Calculated properties

Task: estimate the PET-OMAD-S (machine-learned potential) result for Sc2ZnSb (Amm2) (remark: without LO-TO splitting).
Answer: top optical phonon 235 cm-1

Task: estimate the MACE-MPA-0 (machine-learned potential) result for orthorhombic NiPSe (Pmn21) (remark: without LO-TO splitting).
Answer: top optical phonon 310 cm-1